Calculated properties

r2SCAN+rVV10 run on C₈H₂₀Cl₂CoN₄O₄ (P1̄) finished: electron effective mass along a direction 14° from [001] = 16 mₑ, effective mass of electrons at an angle of 15° to the crystallographic a axis = 46 mₑ